Simulation summary

Within r2SCAN with a full core hole, an O atom (neighbours Ga at 1.82 Å (which has 4 O), In at 2.14 Å (5 O), In at 2.20 Å (6 O)) in a-InGaZnO4 model prepared by cooling at 270 K/ps (defect-free, melt-quenched sample 4, broadened by 1 eV, energy scale aligned to the experimental peak of ZnO) (remark: such values missed their lab check; a learned potential made the glass) is found to have a rising-edge energy at 0.25 Mb in the O K-edge absorption spectrum of 531.65 eV, a center of mass of the O K-edge XAS spectrum between 528 and 548 eV of 538.54 eV, an O K-edge NEXAFS peak position (1st of 4) of 533.4 eV, an O K-edge photoabsorption peak location (no. 2 of 4) of 535.8 eV, an E_peak (O K-edge absorption, peak 3 of 4) of 538.9 eV and an oxygen K-edge absorption peak energy (4th of 4 peaks) of 547.2 eV.